First-principles data

r²SCAN+rVV10 run on Hf2Si2O5N2 in the amorphous state, reaction Si-N + H2 → Si-H + H-N of one molecule with one Si-N bond, product, typical Si–N bond of 1.69 Å, attacked Si: 2 O, 2 N, leaving N: 3 Si at 120°, 151° to the bond (remark: a learned potential made the glass; other bonds change too; the attacked bond doesn't fully break) finished: distance from the attacked Si to the leaving N = 1.83 Å, distance from the attacked Si to the molecule's attacking H = 1.47 Å, distance from the molecule's attacking H to the transferred H = 2.41 Å, distance from the leaving N to the transferred H = 1.03 Å
r²SCAN+rVV10 run on Si4O5N2 in the amorphous state, reaction Si-N + HCl → Si-Cl + H-N of one molecule with one Si-N bond, at one 1.75 Å bond picked for a low transition state, with the attacked Si bonded to 2 O and 2 N, and the leaving N to 3 Si at angles of 115° and 129° to the bond, in the product (remark: a learned potential made the glass; the attacked bond doesn't fully break) finished: distance from the attacked Si to the leaving N = 1.95 Å, distance from the attacked Si to the molecule's Cl = 2.23 Å, distance from the molecule's Cl to the transferred H = 2.15 Å, distance from the leaving N to the transferred H = 1.04 Å